Formula & Space group & System & Theory & Mean NN distance [Å] & Film thickness t from the outermost nuclear positions [Å] & Smallest interatomic separation [Å] \\
\hline
ScInAl$_2$N$_4$ (scandium indium aluminum nitride) & C2/m, No. 12 & (0 1 0) slab, 4.6 Å film & r2SCAN & 2.038 & 3.508 & 1.949 \\